- ordered Cd0.75Hg0.25S0.5Se0.5 (space group R3m, no. 160): PBEsol mean atomic volume 26.5 Å³ per atom
- ordered In0.5Ga0.25Al0.25Sb0.75As0.25 (space group P1, no. 1), -1% biaxial strain in the (001) plane: mBJ calculated smallest direct gap 0.861 eV
- ordered In0.4Al0.6N (space group I-4m2, no. 119): r2SCAN ρ 5.144 g/cm³, avg. NN distance r_NN 1.958 Å, a-axis lattice constant 3.254 Å, c 23.21 Å, mean N-site bond distance (CN = 4) 2.004 Å
- Al3 B2 Ga2 Sb7 (space group R3m, no. 160): PET-OMat-S (machine-learned potential) (remark: without LO-TO splitting) maximum zone-center phonon frequency (no LO-TO splitting) 525 cm⁻¹
- As1 Ir1 Sr1 (space group P6_3/mmc, no. 194): GAM frequency of the lowest Γ-point optical mode (negative values denote imaginary frequencies) 43.40 cm⁻¹
- ordered Cd0.4Hg0.4Zn0.2Se (space group R3m, no. 160): PBEsol frequency of the lowest Γ-point optical mode (negative values denote imaginary frequencies) 19.41 cm⁻¹, lattice thermal conductivity at room temperature, averaged over x, y and z 1.278 W m-1 K-1, κ_lat ⊥ c at room temperature 1.543 W m-1 K-1, directionally averaged lattice thermal conductivity at room temperature without isotope scattering 1.289 W m-1 K-1
- RbIn4I5 (space group I4/m): PET-OMAD-S (machine-learned potential) ΔH_f -0.72 eV/atom
- Al1 In1 O3 (space group R3c, no. 161): HSE06 calculated smallest direct gap 4.191 eV, hole effective mass (harmonic mean over directions) 2.768 m₀